Simulation summary

| formula | case | method | remark | initial-state chemical shift of the O 1s binding energy from its mean in the defect-free film [eV] | ΔE_B(O 1s, initial state) with respect to the same site in the defect-free cell [eV] |
|---|---|---|---|---|---|
| amorphous InGaZnO4 (cooled at 3 K/ps) | O atom (bonded to 1 In, 1 Ga and 2 Zn; 2.62 Å from the defect) at an O vacancy (charge 0; the missing O was bonded to 2 Ga and 1 Zn; nearest metals Ga at 1.4 Å, Zn at 1.4 Å, Ga at 2.1 Å, Zn at 3.5 Å and Zn at 3.6 Å) | r2SCAN meta-GGA | not checked against measurements; a learned potential made the glass; with the core hole its sign may differ | -0.14 | 0.13 |